Relaxed structures from a DFT study of AlH3(N(CH3)3) adsorbed on Al-terminated θ-CuAl2(001) precovered with 2.2 Me-amd per nm²

They can include metastable forms and reference structures, such as a clean host or a free molecule. Learned potentials proposed many of the starting structures, and made any amorphous part.

A slab (Al81C19Cu30H48N9), relaxed in rev-vdW-DF2 with the first 60 atoms held:
187
Lattice="13.5152 0 0 0 13.5152 0 0 0 30" pbc="T T F"
Al 2.275 0.068 6
Al 5.474 0.428 6
Al 13.447 2.275 6
Al 3.131 2.635 6
Al 7.681 2.771 6
Al 10.88 3.131 6
Al 5.338 4.978 6
Al 8.537 5.338 6
Al 13.087 5.474 6
Al 2.771 5.834 6
Al 10.744 7.681 6
Al 0.428 8.041 6
Al 4.978 8.177 6
Al 8.177 8.537 6
Al 2.635 10.384 6
Al 5.834 10.744 6
Al 10.384 10.88 6
Al 0.068 11.24 6
Al 8.041 13.087 6
Al 11.24 13.447 6
Cu 0 0 7.218
Cu 9.461 1.352 7.218
Cu 5.406 2.703 7.218
Cu 1.352 4.055 7.218
Cu 10.812 5.406 7.218
Cu 6.758 6.758 7.218
Cu 2.703 8.109 7.218
Cu 12.164 9.461 7.218
Cu 8.109 10.812 7.218
Cu 4.055 12.164 7.218
Al 3.987 0.924 8.435
Al 7.186 1.284 8.435
Al 11.736 1.419 8.435
Al 1.419 1.779 8.435
Al 9.393 3.627 8.435
Al 12.591 3.987 8.435
Al 3.627 4.122 8.435
Al 6.826 4.482 8.435
Al 1.284 6.33 8.435
Al 4.482 6.69 8.435
Al 9.033 6.826 8.435
Al 12.232 7.186 8.435
Al 6.69 9.033 8.435
Al 9.889 9.393 8.435
Al 0.924 9.529 8.435
Al 4.122 9.889 8.435
Al 12.096 11.736 8.435
Al 1.779 12.096 8.435
Al 6.33 12.232 8.435
Al 9.529 12.591 8.435
Cu 0 0 9.653
Cu 9.461 1.352 9.653
Cu 5.406 2.703 9.653
Cu 1.352 4.055 9.653
Cu 10.812 5.406 9.653
Cu 6.758 6.758 9.653
Cu 2.703 8.109 9.653
Cu 12.164 9.461 9.653
Cu 8.109 10.812 9.653
Cu 4.055 12.164 9.653
Al 0.411 7.981 10.735
Al 5.822 10.689 10.741
Al 2.283 0.079 10.805
Al 5.497 0.446 10.842
Al 13.469 2.283 10.787
Al 3.124 2.627 10.841
Al 7.692 2.754 10.85
Al 10.911 3.127 10.803
Al 5.312 4.966 10.83
Al 8.552 5.309 10.816
Al 13.088 5.45 10.847
Al 2.78 5.843 10.823
Al 10.686 7.684 10.785
Al 4.978 8.146 10.799
Al 8.148 8.506 10.825
Al 8.027 13.105 10.758
Al 2.624 10.357 10.912
Al 10.355 10.913 10.872
Al 0.097 11.216 10.852
Al 11.267 13.424 10.903
Cu 5.396 2.691 12.116
Cu 1.382 4.096 12.122
Cu 6.783 6.704 12.105
Cu 12.097 9.515 12.114
Cu 8.027 10.71 12.116
Cu 4.09 12.126 12.109
Cu 0.059 13.472 12.133
Cu 9.551 1.296 12.156
Cu 10.818 5.38 12.191
Cu 2.684 8.105 12.181
Al 12.359 7.164 12.927
Al 6.388 12.367 12.935
Al 11.914 1.739 12.995
Al 9.286 3.614 13.042
Al 4.468 6.554 13.02
Al 9.813 9.202 12.998
Al 4.497 9.764 12.985
Al 3.892 0.867 13.114
Al 1.427 1.793 13.095
Al 12.063 11.827 13.142
Al 1.87 11.944 13.134
Al 3.586 4.065 13.235
Al 6.799 4.508 13.208
Al 0.746 9.273 13.204
Al 9.256 12.541 13.188
Al 7.372 1.367 13.309
Al 1.386 6.297 13.323
Al 8.971 6.671 13.322
Al 12.808 4.253 13.445
Al 6.952 8.752 13.465
H 4.55 1.097 14.748
Al 5.477 2.596 14.687
H 6.186 4.28 14.824
H 3.913 3.43 14.885
N 2.226 11.34 15.039
N 11.807 12.407 15.041
H 3.958 12.511 15.036
H 0.273 13.078 15.044
N 0.594 9.692 15.113
N 9.507 12.114 15.092
H 12.206 8.839 15.198
H 7.611 11.259 15.162
H 10.598 5.661 15.299
N 1.487 6.008 15.266
N 8.771 6.661 15.275
H 2.835 7.601 15.326
N 13.196 4.513 15.375
N 7.092 8.293 15.396
H 11.487 3.339 15.658
H 5.674 9.8 15.665
C 1.484 10.472 15.738
C 10.66 12.333 15.728
C 12.955 12.973 15.749
C 3.276 12.05 15.763
C 13.039 9.059 15.885
C 8.346 11.677 15.864
C 0.702 5.17 15.954
C 9.784 5.898 16
C 2.483 6.798 15.991
C 7.872 7.363 15.974
H 12.735 0.467 16.14
C 12.349 3.692 16.243
H 3.369 6.199 16.273
H 13.351 8.104 16.346
C 6.137 8.994 16.255
H 9.401 4.937 16.39
H 3.882 11.381 16.398
H 7.855 12.511 16.4
H 2.86 12.858 16.397
H 7.795 1.823 16.557
H 12.873 2.788 16.609
H 7.645 3.594 16.585
H 5.311 8.337 16.592
H 8.609 10.882 16.582
H 13.284 12.335 16.59
H 12.644 9.729 16.668
N 5.83 2.551 16.828
H 10.223 6.471 16.836
H 5.815 0.442 16.853
H 2.065 7.27 16.898
C 7.287 2.665 17.049
H 5.496 4.624 17.009
H 11.97 4.254 17.114
H 6.613 9.443 17.145
H 4.249 1.209 17.224
C 1.701 10.349 17.228
C 10.686 12.552 17.223
H 4.058 3.604 17.283
H 11.027 0.063 17.433
C 5.333 1.276 17.384
C 0.96 4.949 17.429
H 2.707 9.936 17.412
C 5.138 3.69 17.465
C 7.734 7.115 17.461
H 0.807 3.895 17.694
H 1.982 5.226 17.707
H 0.977 9.679 17.698
H 1.663 11.328 17.729
H 11.399 11.873 17.715
H 9.702 12.422 17.681
H 8.167 6.152 17.752
H 6.677 7.119 17.756
H 0.268 5.544 18.049
H 8.236 7.904 18.046
H 7.512 2.67 18.133
H 5.556 1.212 18.465
H 5.334 3.705 18.553

A slab (Al81C19Cu30H48N9), relaxed in rev-vdW-DF2 with the first 60 atoms held:
187
Lattice="13.5152 0 0 0 13.5152 0 0 0 30" pbc="T T F"
Al 2.275 0.068 6
Al 5.474 0.428 6
Al 13.447 2.275 6
Al 3.131 2.635 6
Al 7.681 2.771 6
Al 10.88 3.131 6
Al 5.338 4.978 6
Al 8.537 5.338 6
Al 13.087 5.474 6
Al 2.771 5.834 6
Al 10.744 7.681 6
Al 0.428 8.041 6
Al 4.978 8.177 6
Al 8.177 8.537 6
Al 2.635 10.384 6
Al 5.834 10.744 6
Al 10.384 10.88 6
Al 0.068 11.24 6
Al 8.041 13.087 6
Al 11.24 13.447 6
Cu 0 0 7.218
Cu 9.461 1.352 7.218
Cu 5.406 2.703 7.218
Cu 1.352 4.055 7.218
Cu 10.812 5.406 7.218
Cu 6.758 6.758 7.218
Cu 2.703 8.109 7.218
Cu 12.164 9.461 7.218
Cu 8.109 10.812 7.218
Cu 4.055 12.164 7.218
Al 3.987 0.924 8.435
Al 7.186 1.284 8.435
Al 11.736 1.419 8.435
Al 1.419 1.779 8.435
Al 9.393 3.627 8.435
Al 12.591 3.987 8.435
Al 3.627 4.122 8.435
Al 6.826 4.482 8.435
Al 1.284 6.33 8.435
Al 4.482 6.69 8.435
Al 9.033 6.826 8.435
Al 12.232 7.186 8.435
Al 6.69 9.033 8.435
Al 9.889 9.393 8.435
Al 0.924 9.529 8.435
Al 4.122 9.889 8.435
Al 12.096 11.736 8.435
Al 1.779 12.096 8.435
Al 6.33 12.232 8.435
Al 9.529 12.591 8.435
Cu 0 0 9.653
Cu 9.461 1.352 9.653
Cu 5.406 2.703 9.653
Cu 1.352 4.055 9.653
Cu 10.812 5.406 9.653
Cu 6.758 6.758 9.653
Cu 2.703 8.109 9.653
Cu 12.164 9.461 9.653
Cu 8.109 10.812 9.653
Cu 4.055 12.164 9.653
Al 7.698 2.829 10.729
Al 2.289 0.073 10.843
Al 3.116 2.618 10.833
Al 10.938 3.129 10.775
Al 5.27 4.981 10.767
Al 0.414 7.963 10.818
Al 5.008 8.193 10.806
Al 8.202 8.509 10.807
Al 2.6 10.388 10.816
Al 5.844 10.743 10.794
Al 10.366 10.891 10.784
Al 5.47 0.424 10.908
Al 13.459 2.265 10.909
Al 8.558 5.372 10.868
Al 13.076 5.425 10.937
Al 2.724 5.818 10.857
Al 10.759 7.671 10.856
Al 0.032 11.261 10.899
Al 8.018 13.074 10.902
Al 11.234 13.437 10.877
Cu 13.479 -0.001 12.125
Cu 9.499 1.319 12.117
Cu 6.783 6.752 12.107
Cu 2.717 8.087 12.123
Cu 8.061 10.733 12.084
Cu 4.088 12.087 12.055
Cu 5.301 2.692 12.155
Cu 1.323 3.999 12.2
Cu 10.795 5.45 12.179
Cu 12.177 9.425 12.154
Al 9.375 3.596 13.017
Al 6.829 4.433 13.021
Al 4.489 6.52 12.979
Al 9.853 9.302 13.02
Al 0.983 9.611 13.016
Al 4.349 9.788 13.019
Al 7.256 1.522 13.068
Al 11.752 11.7 13.138
Al 11.751 1.594 13.213
Al 1.618 1.67 13.222
Al 12.376 7.153 13.233
Al 1.947 12.134 13.236
Al 4.189 0.72 13.335
Al 9.255 12.618 13.295
Al 3.521 3.996 13.368
Al 12.564 4.193 13.438
Al 1.551 6.212 13.371
Al 8.977 6.774 13.351
Al 6.942 8.861 13.428
Al 6.272 11.924 13.396
N 7.771 12.672 14.644
Al 13.508 13.35 14.637
N 5.494 13.411 14.646
H 12.524 11.871 14.711
C 6.915 0.391 14.764
H 0.881 1.384 14.815
H 12.049 0.791 14.854
N 8.502 6.532 15.248
N 12.123 7.067 15.188
H 1.603 8.188 15.235
H 11.921 9.145 15.165
N 3.26 4.11 15.323
N 12.635 4.788 15.334
N 2.143 6.167 15.269
H 9.96 5.04 15.392
N 7.047 8.374 15.354
H 4.365 2.35 15.465
H 13.468 2.893 15.612
H 8.627 11.024 15.633
H 3.901 12.445 15.615
H 5.965 10.125 15.694
C 2.747 5.179 15.947
C 12.321 5.958 15.914
C 7.6 7.277 15.9
C 11.828 8.319 15.886
C 8.219 12.017 15.891
C 4.851 12.936 15.888
C 7.217 1.223 16.005
H 8.282 1.51 16.005
H 6.628 2.153 15.998
C 9.101 5.409 15.971
C 1.924 7.433 15.971
C 3.913 3.091 16.139
H 8.402 4.56 16.083
C 13.017 3.689 16.221
C 6.196 9.19 16.221
H 10.794 8.34 16.279
H 2.847 7.814 16.442
H 5.219 8.714 16.435
H 1.722 11.463 16.418
H 5.458 12.201 16.442
H 9.028 12.593 16.381
H 0.053 10.855 16.457
H 4.619 0.252 16.581
H 7.416 11.872 16.63
H 12.148 3.246 16.746
H 1.134 7.373 16.741
H 12.53 8.518 16.715
H 2.155 0.312 16.825
H 3.199 2.553 16.789
H 4.72 3.503 16.772
N 0.245 12.938 16.764
C 0.754 11.558 16.928
H 11.737 12.361 16.934
H 7.009 0.694 16.954
H 0.248 4 16.974
H 9.461 5.705 16.97
H 6.689 9.443 17.175
H 12.059 0.563 17.29
H 0.811 1.394 17.272
C 7.184 6.85 17.292
C 1.201 0.373 17.366
C 2.931 5.304 17.443
H 7.152 5.756 17.366
C 12.193 6.01 17.422
C 12.439 13.056 17.417
H 6.195 7.238 17.555
H 3.951 5.662 17.675
H 11.56 6.842 17.747
H 11.761 5.079 17.808
H 2.811 4.334 17.942
H 2.223 6.01 17.889
H 13.178 6.132 17.903
H 0.863 11.319 18.003
H 7.897 7.21 18.054
H 1.362 0.134 18.434
H 12.519 12.817 18.493

A slab (Al81C19Cu30H48N9), relaxed in rev-vdW-DF2 with the first 60 atoms held:
187
Lattice="13.5152 0 0 0 13.5152 0 0 0 30" pbc="T T F"
Al 2.275 0.068 6
Al 5.474 0.428 6
Al 13.447 2.275 6
Al 3.131 2.635 6
Al 7.681 2.771 6
Al 10.88 3.131 6
Al 5.338 4.978 6
Al 8.537 5.338 6
Al 13.087 5.474 6
Al 2.771 5.834 6
Al 10.744 7.681 6
Al 0.428 8.041 6
Al 4.978 8.177 6
Al 8.177 8.537 6
Al 2.635 10.384 6
Al 5.834 10.744 6
Al 10.384 10.88 6
Al 0.068 11.24 6
Al 8.041 13.087 6
Al 11.24 13.447 6
Cu 0 0 7.218
Cu 9.461 1.352 7.218
Cu 5.406 2.703 7.218
Cu 1.352 4.055 7.218
Cu 10.812 5.406 7.218
Cu 6.758 6.758 7.218
Cu 2.703 8.109 7.218
Cu 12.164 9.461 7.218
Cu 8.109 10.812 7.218
Cu 4.055 12.164 7.218
Al 3.987 0.924 8.435
Al 7.186 1.284 8.435
Al 11.736 1.419 8.435
Al 1.419 1.779 8.435
Al 9.393 3.627 8.435
Al 12.591 3.987 8.435
Al 3.627 4.122 8.435
Al 6.826 4.482 8.435
Al 1.284 6.33 8.435
Al 4.482 6.69 8.435
Al 9.033 6.826 8.435
Al 12.232 7.186 8.435
Al 6.69 9.033 8.435
Al 9.889 9.393 8.435
Al 0.924 9.529 8.435
Al 4.122 9.889 8.435
Al 12.096 11.736 8.435
Al 1.779 12.096 8.435
Al 6.33 12.232 8.435
Al 9.529 12.591 8.435
Cu 0 0 9.653
Cu 9.461 1.352 9.653
Cu 5.406 2.703 9.653
Cu 1.352 4.055 9.653
Cu 10.812 5.406 9.653
Cu 6.758 6.758 9.653
Cu 2.703 8.109 9.653
Cu 12.164 9.461 9.653
Cu 8.109 10.812 9.653
Cu 4.055 12.164 9.653
Al 2.286 0.055 10.829
Al 13.435 2.282 10.835
Al 3.145 2.62 10.813
Al 7.71 2.841 10.788
Al 10.887 3.145 10.821
Al 5.356 4.978 10.848
Al 2.779 5.83 10.827
Al 10.727 7.675 10.817
Al 0.441 8.011 10.837
Al 5 8.219 10.83
Al 8.183 8.538 10.79
Al 5.832 10.775 10.847
Al 10.381 10.887 10.829
Al 0.072 11.24 10.846
Al 7.994 13.101 10.803
Al 11.248 13.419 10.766
Al 5.439 0.436 10.871
Al 8.56 5.344 10.867
Al 13.096 5.467 10.854
Al 2.602 10.406 10.862
Cu 9.478 1.375 12.077
Cu 6.796 6.744 12.113
Cu 2.736 8.129 12.099
Cu 12.12 9.489 12.142
Cu 0.037 13.513 12.109
Cu 5.435 2.756 12.169
Cu 1.3 4.018 12.163
Cu 10.822 5.412 12.152
Cu 8.086 10.88 12.16
Cu 3.997 12.181 12.206
Al 7.208 1.219 12.95
Al 11.788 1.46 12.983
Al 1.698 1.693 13.021
Al 3.638 4.248 13.032
Al 12.361 7.163 13.026
Al 6.626 9.064 13.039
Al 9.781 9.18 12.997
Al 9.733 12.579 12.988
Al 0.875 9.557 13.095
Al 7.037 4.472 13.187
Al 4.582 6.712 13.188
Al 4.123 9.925 13.19
Al 12.571 4.046 13.32
Al 1.385 6.237 13.257
Al 8.972 6.66 13.344
Al 12.277 11.746 13.32
Al 1.704 12.165 13.323
Al 6.266 12.217 13.304
Al 4.256 0.849 13.421
Al 9.697 3.525 13.353
Al 2.673 8.05 14.694
H 4.365 7.339 14.786
H 1.169 9.017 14.785
H 3.512 9.588 14.834
N 6.976 4.787 15.14
H 5.811 3.078 15.199
N 12.6 11.667 15.25
N 4.705 0.681 15.347
H 8.412 2.089 15.271
N 10.163 3.233 15.259
N 12.347 4.075 15.278
N 8.744 6.307 15.253
H 7.641 10.885 15.273
H 10.654 10.912 15.348
N 1.391 12.094 15.282
N 6.14 12.341 15.274
H 0.851 4.585 15.374
H 3.459 11.883 15.446
H 3.597 2.447 15.518
H 10.591 7.254 15.497
C 7.761 5.614 15.841
C 11.273 3.595 15.921
C 6.058 3.921 15.859
C 0.219 11.915 15.912
C 9.184 2.421 15.983
C 11.417 11.311 16.033
C 7.04 11.444 16.006
C 5.465 13.273 15.962
C 0.022 4.379 16.067
H 5.106 4.423 16.109
C 9.718 6.981 16.11
C 2.59 11.986 16.106
C 3.97 1.644 16.171
H 9.639 1.511 16.416
H 9.329 7.921 16.548
H 10.963 12.182 16.544
H 3.077 1.199 16.649
H 3.953 5.987 16.585
H 6.487 10.701 16.61
H 0.332 3.538 16.715
H 13.399 5.278 16.697
H 2.198 5.725 16.66
H 7.739 11.99 16.664
H 8.67 2.976 16.787
H 6.493 3.504 16.785
H 11.636 10.533 16.784
H 2.56 11.092 16.752
H 2.746 12.864 16.753
H 10.071 6.326 16.926
N 2.819 7.733 16.862
H 4.882 8.16 16.874
H 4.591 2.101 16.956
H 0.722 7.623 17.049
C 3.03 6.291 17.093
H 3.834 9.553 17.235
C 7.534 5.776 17.33
H 1.415 9.237 17.321
C 11.348 3.383 17.416
C 3.973 8.478 17.404
C 0.165 12.002 17.424
C 1.563 8.166 17.503
C 5.585 13.296 17.47
H 11.827 2.412 17.641
H 6.484 5.597 17.591
H 7.802 6.79 17.65
H 12.757 12.509 17.737
H 6.43 0.422 17.778
H 1.016 12.557 17.831
H 4.681 0.176 17.945
H 10.356 3.376 17.877
H 11.948 4.162 17.901
H 8.148 5.074 17.92
H 0.154 11.005 17.895
H 5.771 12.294 17.873
H 3.109 6.081 18.176
H 4.083 8.284 18.488
H 1.592 7.972 18.591

A slab (Al81C19Cu30H48N9), relaxed in rev-vdW-DF2 with the first 60 atoms held:
187
Lattice="13.5152 0 0 0 13.5152 0 0 0 30" pbc="T T F"
Al 2.275 0.068 6
Al 5.474 0.428 6
Al 13.447 2.275 6
Al 3.131 2.635 6
Al 7.681 2.771 6
Al 10.88 3.131 6
Al 5.338 4.978 6
Al 8.537 5.338 6
Al 13.087 5.474 6
Al 2.771 5.834 6
Al 10.744 7.681 6
Al 0.428 8.041 6
Al 4.978 8.177 6
Al 8.177 8.537 6
Al 2.635 10.384 6
Al 5.834 10.744 6
Al 10.384 10.88 6
Al 0.068 11.24 6
Al 8.041 13.087 6
Al 11.24 13.447 6
Cu 0 0 7.218
Cu 9.461 1.352 7.218
Cu 5.406 2.703 7.218
Cu 1.352 4.055 7.218
Cu 10.812 5.406 7.218
Cu 6.758 6.758 7.218
Cu 2.703 8.109 7.218
Cu 12.164 9.461 7.218
Cu 8.109 10.812 7.218
Cu 4.055 12.164 7.218
Al 3.987 0.924 8.435
Al 7.186 1.284 8.435
Al 11.736 1.419 8.435
Al 1.419 1.779 8.435
Al 9.393 3.627 8.435
Al 12.591 3.987 8.435
Al 3.627 4.122 8.435
Al 6.826 4.482 8.435
Al 1.284 6.33 8.435
Al 4.482 6.69 8.435
Al 9.033 6.826 8.435
Al 12.232 7.186 8.435
Al 6.69 9.033 8.435
Al 9.889 9.393 8.435
Al 0.924 9.529 8.435
Al 4.122 9.889 8.435
Al 12.096 11.736 8.435
Al 1.779 12.096 8.435
Al 6.33 12.232 8.435
Al 9.529 12.591 8.435
Cu 0 0 9.653
Cu 9.461 1.352 9.653
Cu 5.406 2.703 9.653
Cu 1.352 4.055 9.653
Cu 10.812 5.406 9.653
Cu 6.758 6.758 9.653
Cu 2.703 8.109 9.653
Cu 12.164 9.461 9.653
Cu 8.109 10.812 9.653
Cu 4.055 12.164 9.653
Al 10.678 7.69 10.743
Al 13.42 2.265 10.836
Al 3.107 2.576 10.816
Al 7.678 2.76 10.843
Al 10.904 3.131 10.837
Al 8.536 5.328 10.834
Al 2.742 5.84 10.814
Al 0.416 7.982 10.839
Al 5.008 8.206 10.784
Al 2.59 10.381 10.847
Al 5.853 10.757 10.829
Al 10.404 10.929 10.803
Al 2.242 0.02 10.878
Al 5.49 0.439 10.859
Al 5.29 4.981 10.864
Al 13.056 5.448 10.921
Al 8.154 8.548 10.88
Al 0.058 11.235 10.85
Al 8.08 13.094 10.896
Al 11.266 13.461 10.902
Cu 2.736 8.108 12.047
Cu 9.525 1.326 12.118
Cu 5.352 2.711 12.116
Cu 1.354 4.035 12.062
Cu 6.762 6.751 12.13
Cu 12.167 9.438 12.087
Cu 10.761 5.396 12.169
Cu 8.135 10.84 12.203
Cu 4.01 12.122 12.175
Cu 13.494 13.477 12.181
Al 9.883 9.304 13.019
Al 4.356 9.777 13.017
Al 6.369 12.413 13.019
Al 3.86 0.881 13.142
Al 1.363 1.793 13.11
Al 9.29 3.589 13.052
Al 4.431 6.638 13.068
Al 3.523 4.094 13.207
Al 6.81 4.506 13.188
Al 11.85 7.287 13.212
Al 0.842 9.222 13.22
Al 1.731 11.892 13.242
Al 9.776 12.57 13.21
Al 7.338 1.424 13.334
Al 12.686 4.159 13.344
Al 11.726 1.48 13.362
Al 1.563 6.247 13.364
Al 8.948 6.745 13.36
Al 6.886 8.892 13.406
Al 12.387 11.575 13.39
N 0.117 5.475 14.603
N 0.825 7.763 14.592
Al 5.417 2.655 14.7
H 4.524 1.127 14.77
H 3.842 3.474 14.843
H 6.156 4.317 14.788
C 13.129 6.887 14.803
N 9.579 12.99 15.129
H 8.292 11.361 15.213
N 1.61 12.02 15.203
H 3.679 12.313 15.226
N 11.395 0.955 15.25
N 8.534 6.65 15.29
N 7.177 8.564 15.334
N 12.874 11.392 15.3
H 9.929 5.098 15.412
H 2.527 8.676 15.42
H 1.104 3.84 15.487
H 11.044 10.393 15.487
H 13.288 1.765 15.603
H 6.165 10.384 15.553
C 10.356 0.321 15.818
C 0.639 4.789 15.806
C 1.626 8.142 15.775
C 7.75 7.514 15.947
C 0.505 11.739 15.906
C 8.588 12.203 15.856
C 2.844 12.276 15.941
C 9.155 5.561 16.043
C 12.431 7.091 16.139
C 11.812 10.839 16.14
H 7.668 12.778 16.075
C 12.359 1.573 16.162
H 11.938 8.073 16.175
C 6.435 9.513 16.169
H 8.431 4.765 16.29
H 1.413 5.368 16.337
H 11.652 6.327 16.264
H 1.97 7.284 16.375
H 1.07 8.826 16.442
H 13.351 4.55 16.526
H 5.483 9.091 16.545
H 2.812 13.246 16.466
H 12.017 2.545 16.564
H 3.067 11.481 16.677
H 12.184 10.048 16.811
H 11.309 11.604 16.755
H 8.985 11.782 16.797
N 5.454 2.765 16.883
H 7.561 2.929 16.902
H 4.23 4.483 16.921
H 5.977 4.811 16.899
H 12.61 0.911 17.009
H 6.93 1.273 17.028
H 3.429 2.183 16.997
H 9.639 5.907 16.971
H 13.11 7.016 17.007
H 7.029 9.869 17.028
H 4.608 0.851 17.134
C 10.066 0.579 17.283
C 5.202 4.156 17.314
C 4.398 1.887 17.424
C 6.775 2.31 17.356
C 7.509 7.331 17.431
C 0.571 11.777 17.417
H 9.023 0.358 17.53
H 10.266 1.631 17.527
H 6.476 7.595 17.692
H 7.69 6.302 17.755
H 0.989 10.838 17.82
H 1.221 12.593 17.759
H 13.096 11.917 17.863
H 10.699 13.482 17.948
H 8.173 7.988 18.018
H 5.203 4.221 18.418
H 4.359 1.964 18.527
H 6.838 2.369 18.459

A slab (Al81C19Cu30H48N9), relaxed in rev-vdW-DF2 with the first 60 atoms held:
187
Lattice="13.5152 0 0 0 13.5152 0 0 0 30" pbc="T T F"
Al 2.275 0.068 6
Al 5.474 0.428 6
Al 13.447 2.275 6
Al 3.131 2.635 6
Al 7.681 2.771 6
Al 10.88 3.131 6
Al 5.338 4.978 6
Al 8.537 5.338 6
Al 13.087 5.474 6
Al 2.771 5.834 6
Al 10.744 7.681 6
Al 0.428 8.041 6
Al 4.978 8.177 6
Al 8.177 8.537 6
Al 2.635 10.384 6
Al 5.834 10.744 6
Al 10.384 10.88 6
Al 0.068 11.24 6
Al 8.041 13.087 6
Al 11.24 13.447 6
Cu 0 0 7.218
Cu 9.461 1.352 7.218
Cu 5.406 2.703 7.218
Cu 1.352 4.055 7.218
Cu 10.812 5.406 7.218
Cu 6.758 6.758 7.218
Cu 2.703 8.109 7.218
Cu 12.164 9.461 7.218
Cu 8.109 10.812 7.218
Cu 4.055 12.164 7.218
Al 3.987 0.924 8.435
Al 7.186 1.284 8.435
Al 11.736 1.419 8.435
Al 1.419 1.779 8.435
Al 9.393 3.627 8.435
Al 12.591 3.987 8.435
Al 3.627 4.122 8.435
Al 6.826 4.482 8.435
Al 1.284 6.33 8.435
Al 4.482 6.69 8.435
Al 9.033 6.826 8.435
Al 12.232 7.186 8.435
Al 6.69 9.033 8.435
Al 9.889 9.393 8.435
Al 0.924 9.529 8.435
Al 4.122 9.889 8.435
Al 12.096 11.736 8.435
Al 1.779 12.096 8.435
Al 6.33 12.232 8.435
Al 9.529 12.591 8.435
Cu 0 0 9.653
Cu 9.461 1.352 9.653
Cu 5.406 2.703 9.653
Cu 1.352 4.055 9.653
Cu 10.812 5.406 9.653
Cu 6.758 6.758 9.653
Cu 2.703 8.109 9.653
Cu 12.164 9.461 9.653
Cu 8.109 10.812 9.653
Cu 4.055 12.164 9.653
Al 2.258 0.054 10.828
Al 5.506 0.412 10.8
Al 13.402 2.272 10.781
Al 3.102 2.632 10.829
Al 7.683 2.795 10.81
Al 10.882 3.113 10.801
Al 5.291 4.995 10.786
Al 13.079 5.458 10.836
Al 10.733 7.667 10.829
Al 0.43 7.987 10.771
Al 5.003 8.181 10.787
Al 8.19 8.538 10.836
Al 2.63 10.386 10.819
Al 5.844 10.71 10.789
Al 10.411 10.915 10.809
Al 0.075 11.24 10.81
Al 8.547 5.346 10.854
Al 2.754 5.821 10.867
Al 8.071 13.069 10.881
Al 11.241 13.43 10.864
Cu 9.472 1.301 12.136
Cu 5.337 2.732 12.144
Cu 1.319 4.065 12.121
Cu 6.804 6.76 12.101
Cu 2.73 8.075 12.126
Cu 12.201 9.44 12.098
Cu 13.483 13.49 12.142
Cu 10.792 5.413 12.171
Cu 8.132 10.812 12.174
Cu 4.01 12.117 12.16
Al 1.014 9.598 12.94
Al 3.863 0.934 12.977
Al 12.501 3.737 13.019
Al 4.528 6.604 13.023
Al 12.469 7.106 13.033
Al 9.915 9.276 12.978
Al 4.419 9.77 13.004
Al 7.149 1.271 13.086
Al 1.37 1.783 13.062
Al 9.308 3.59 13.055
Al 6.802 4.472 13.094
Al 6.324 12.279 13.057
Al 9.732 12.516 13.183
Al 3.537 4.101 13.283
Al 9.003 6.77 13.311
Al 1.777 12.194 13.311
Al 11.635 1.206 13.384
Al 1.485 6.225 13.373
Al 6.957 8.863 13.416
Al 12.457 11.582 13.379
H 8.453 11.033 15.105
N 9.697 12.702 15.145
N 3.23 4.079 15.219
N 8.745 6.725 15.247
N 11.418 0.77 15.281
H 4.648 2.549 15.292
H 10.378 5.422 15.306
N 1.918 6.017 15.275
N 7.223 8.511 15.336
H 11.287 10.051 15.286
N 12.968 11.3 15.275
N 1.598 12.242 15.263
H 3.578 12.912 15.34
H 1.17 7.963 15.425
H 13.141 1.931 15.525
H 6.078 10.248 15.605
C 8.792 11.782 15.835
C 2.541 5.006 15.898
C 7.918 7.528 15.932
C 0.562 11.698 15.92
C 10.502 13.495 15.865
C 3.979 3.088 15.981
C 9.604 5.801 15.991
C 12.048 10.414 15.995
C 2.776 12.631 16.04
C 1.406 7.12 16.093
C 12.378 1.449 16.154
C 6.422 9.39 16.199
H 7.891 12.285 16.224
H 9.047 4.923 16.37
H 12.561 9.524 16.401
H 3.323 2.337 16.459
H 0.473 6.86 16.625
H 5.512 8.891 16.581
H 5.904 0.612 16.702
H 9.275 11.24 16.664
H 3.165 11.817 16.673
H 2.574 13.512 16.68
H 12.895 0.744 16.829
H 11.914 2.248 16.762
H 4.61 3.557 16.756
H 10.117 6.293 16.834
H 2.153 7.475 16.824
H 11.515 10.918 16.818
H 7.637 0.761 17.101
H 6.609 2.224 17.07
H 6.997 9.78 17.054
C 6.636 1.149 17.321
C 2.496 4.923 17.407
C 7.769 7.334 17.424
C 0.69 11.458 17.407
C 10.41 13.512 17.374
H 1.288 10.549 17.597
H 10.384 1.038 17.731
H 2.468 3.878 17.741
H 8.031 6.315 17.726
H 6.739 7.535 17.742
H 1.618 5.435 17.812
H 9.531 12.986 17.755
H 11.3 13.051 17.833
H 3.392 5.389 17.854
H 13.233 11.324 17.89
H 1.211 12.288 17.9
H 8.421 8.03 17.98
H 5.229 11.896 18.18
H 4.24 0.976 18.445
N 6.329 0.94 18.761
H 4.954 2.567 18.876
H 7.848 12.031 18.975
C 4.985 1.483 19.072
Al 6.313 12.451 19.233
H 8.334 1.216 19.374
H 7.344 2.714 19.366
C 7.343 1.633 19.59
H 4.756 1.291 20.128
H 7.111 1.477 20.651
H 5.857 12.54 20.774
